DFT results

Task: estimate the HSE06-D3(BJ)//r2SCAN+rVV10 with a ωB97M-V cluster correction result for the etch step (*CH2)2(*O)SiF + HCl(g) → (*CH2)2SiClF + *OH (HCl breaking the Si-O back bond; CH2 in place of two of the site's O neighbours) on low-cristobalite SiO2(101) carrying 4.9 single silanol (≡Si–OH) sites per nm² (1.63 nm² surface cell) (remark: not checked against measurements).
Answer: adsorption energy ΔE_ads of the unreacted species (more negative = more strongly bound) -0.50 eV and relative energy of the product (separated reactants = 0) 0.45 eV

Q: What does r2SCAN+rVV10 give for the reaction H2O(g) → OH* + H* (dissociative adsorption; OH goes to the Si adatom and H to the Si rest atom) at an adatom and the nearest rest atom (bare Si and bare Si) on clean Si(111)-2×2 with adatoms (1.54 nm² cell) (remark: not checked against measurements)?
A: The binding energy of the reactant to the surface (negative if bound) is -0.37 eV and the final-state energy referenced to the separated reactants is -2.55 eV.

Task: estimate the HSE06-D3(BJ)//r2SCAN+rVV10 result for the etch step (*Ge)2(*SiH)Ge(OH) + H2O(g) → (*Ge)(*SiH)Ge(OH)2 + *GeH (H2O breaking the Ge-Ge back bond) on (100) surface of Si0.5Ge0.5 in the 2×1 reconstruction with one H at each end of every dimer (1.22 nm² surface cell) (remark: not checked against measurements; one random arrangement of the alloy).
Answer: adsorption energy ΔE_ads of the unreacted species (more negative = more strongly bound) -0.45 eV and relative energy of the product (separated reactants = 0) 0.50 eV